Simulation summary

Crystal; Space group; Functional; Energy of formation [eV/atom]
Al5CoRh4; No. 83; GGA-PBEsol; -0.99